SnGeTe2 in Pnma, (100) surface, ending in half a plane of Te over Ge, Sn, half a plane of Te, 2 Te, Sn, Ge, Ge, Sn, 2 Te and 2 Te, from the bulk band edges by r2SCAN+rVV10 → ionization potential 4.8 eV